DFT results

Calculations on Tl2In10Sn3Te19 in C2 (elements: In and Sn) with r²SCAN+rVV10 yield a lowest In–Sn antisite pair formation energy of 0.89 eV.